{"compound": "SiGe3C4", "space_group": "Amm2", "method": "RPA@r2SCAN", "SiC–GeC mixing energy (P42/mnm endmembers as reference) [meV atom⁻¹]": 7.745}